Simulation summary

[GGA-PBEsol] MoW8Ir3Pt3Al9 (P1): mean atomic volume = 15.0 Å^3/atom
[GGA-PBEsol] MnFeNi5Ga (No. 38): E_form = -0.12 eV per atom
[GGA-PBEsol] ordered PuOI0.25Cl0.75 (No. 107) (remark: doubtful): mean density of states in a window of roughly ±0.4 eV centred on E_F = 1.841 states/eV per atom, near-E_F spin polarization = 100 %
[optB88-vdW] Ti2Ir9Ni (No. 123): mean density of states in a window of roughly ±0.4 eV centred on E_F = 0.948 states/eV per atom
[r2SCAN meta-GGA] La2Cu3Ge (No. 69), neutral Cu vacancy defect (site 2 of 2), 36-atom host supercell: average displacement of first-nearest-neighbor atoms away from the defect site = 0.082 Å, largest atomic shift in the host crystal = 0.144 Å
[MS-PBEl] HgTl4S2 (No. 2), (100) surface, film thickness 15.5 Å: E_vac − E_VBM = 4.32 eV
[HLE17] ordered MoS0.5Te1.5 (No. 12), ultrathin sheet, 2 layers thick: calculated VBM–CBM gap = 0.70 eV
[GGA-PBEsol] Co3Ni2Al5 (No. 123), (101) surface, film thickness 11.1 Å: mean density of states in a window of roughly ±0.2 eV centred on E_F = 0.541 states/eV per atom, near-E_F spin polarization = -9.42 %, maximum local spin moment = 1.256 μ_B
[r2SCAN meta-GGA] AgInSeTe (No. 160), (11-20) surface, film thickness 4.4 Å: E_vac − E_VBM = 5.89 eV
[SevenNet-l3i5 (machine-learned potential)] HfTa5Mo4 (P4/mmm): modulus of rigidity (Hill average) = 38.65 GPa, modulus of elasticity (Hill average) = 108.6 GPa, elastic stiffness constant C11 = 261.2 GPa, elastic stiffness constant C12 = 181.6 GPa, elastic stiffness constant C13 = 164.9 GPa, elastic stiffness constant C33 = 204.9 GPa
[revTPSS] ordered Cs0.75Rb0.25CO (No. 38) (remark: doubtful: it includes the strain energy of another functional's geometry): E_mix (ref. CsCO and RbCO, both I4/mmm) = 4.966 meV per atom
[r2SCAN+rVV10] CoNiCu3Al5 (No. 99), Al-site Ga (site 5 of 5), substituted fraction x = 1/20: mean density of states in a window of roughly ±0.4 eV centred on E_F = 0.202 states/eV per atom, near-E_F spin polarization = 8.61 %, net spin magnetic moment per cell = 2.837 μ_B, maximum local spin moment = 0.864 μ_B
[HSE06+D3] La2GeI2 (No. 166), ultrathin sheet, 3 layers thick: effective mass of electrons = 0.27 m_e
[PET-OMAD-S (machine-learned potential)] SrHg2InSb (No. 12): modulus of rigidity (Hill average) = 16.17 GPa, modulus of elasticity (Hill average) = 43.05 GPa, ω_max(Γ) of the simulation cell = 146.2 cm^-1, Poisson's ratio (Voigt–Reuss–Hill average) = 0.331, polycrystalline longitudinal sound velocity = 2.691 km/s, speed of sound (shear waves, polycrystal) = 1.351 km/s
[SevenNet-l3i5 (machine-learned potential)] Ta2WS5Se (No. 8), S-site Te (site 3 of 3), substituted fraction x = 1/20 (remark: doubtful: it includes the strain energy of another functional's geometry): ΔE_sub = 1.10 eV
[GGA-PBEsol] Sc3Cu4Si4 (No. 12), Si-site Pb (3-fold site), substituted fraction x = 1/12: mean density of states in a window of roughly ±0.4 eV centred on E_F = 0.269 states/eV per atom